Calculated properties

Task: estimate the r2SCAN result for monoclinic Sc$_{8}$Ni$_{2}$Al (space group C2/m).
Answer: bulk resistivity times mean free path along the axis where the product is largest 69.6 ×10⁻¹⁶ Ω m²

Q: What does r2SCAN give for orthorhombic TiTa$_{2}$Si (space group Cmcm)?
A: The bulk resistivity times mean free path along the axis where the product is largest is 25.0 ×10⁻¹⁶ Ω m².

Q: What does r2SCAN+rVV10 give for orthorhombic La$_{5}$Sn$_{2}$Sb$_{2}$ (space group Cmce)?
A: The bulk resistivity times mean free path along the axis where the product is largest is 61.5 ×10⁻¹⁶ Ω m² and the transport spin polarization is 34 %.

Q: What does r2SCAN give for La2MgIr4Sn3 (space group P-4m2)?
A: The bulk resistivity times mean free path along the axis where the product is largest is 23.3 ×10⁻¹⁶ Ω m².

Q: What does r2SCAN give for tetragonal La$_{2}$Pt$_{4}$Al$_{3}$Si (space group P$\bar{4}$m2)?
A: The bulk resistivity times mean free path along the axis where the product is largest is 51.0 ×10⁻¹⁶ Ω m².

Q: What does r2SCAN give for CaHg3 (space group P63/mmc)?
A: The bulk resistivity times mean free path along the axis where the product is largest is 14.1 ×10⁻¹⁶ Ω m².

Task: estimate the r2SCAN result for PdS2 (space group Pnnm).
Answer: bulk resistivity times mean free path along the axis where the product is largest 18.1 ×10⁻¹⁶ Ω m²

Task: estimate the r2SCAN result for orthorhombic ScMg$_{2}$ (space group Cmcm).
Answer: bulk resistivity times mean free path along the axis where the product is largest 15.7 ×10⁻¹⁶ Ω m² and transport spin polarization -19 %

Q: What does r2SCAN give for monoclinic Eu$_{2}$MgReO$_{6}$ (space group P2$_{1}$/c)?
A: The bulk resistivity times mean free path along the axis where the product is largest is 99.5 ×10⁻¹⁶ Ω m² and the transport spin polarization is 100 %.

Task: estimate the r2SCAN result for tetragonal ZrAuIn$_{2}$ (space group P4/mmm).
Answer: bulk resistivity times mean free path along the axis where the product is largest 18.3 ×10⁻¹⁶ Ω m²

Q: What does r2SCAN give for hexagonal SrNiAs (space group P6$_{3}$/mmc)?
A: The bulk resistivity times mean free path along the axis where the product is largest is 162 ×10⁻¹⁶ Ω m² and the transport spin polarization is -10 %.

Q: What does r2SCAN give for tetragonal NdPdSb$_{2}$ (space group P4/nmm)?
A: The bulk resistivity times mean free path along the axis where the product is largest is 44.1 ×10⁻¹⁶ Ω m².

Task: estimate the r2SCAN result for tetragonal BaAu$_{2}$Ge$_{2}$ (space group I4/mmm).
Answer: bulk resistivity times mean free path along the axis where the product is largest 15.8 ×10⁻¹⁶ Ω m²

Task: estimate the r2SCAN result for orthorhombic FeNiAl$_{12}$ (space group Amm2).
Answer: bulk resistivity times mean free path along the axis where the product is largest 16.2 ×10⁻¹⁶ Ω m²

Q: What does r2SCAN give for hexagonal Ti$_{4}$SnGeN$_{2}$ (space group P$\bar{6}$m2)?
A: The bulk resistivity times mean free path along the axis where the product is largest is 29.8 ×10⁻¹⁶ Ω m².

Q: What does r2SCAN give for SrCaAg2 (space group Pmma)?
A: The bulk resistivity times mean free path along the axis where the product is largest is 23.4 ×10⁻¹⁶ Ω m².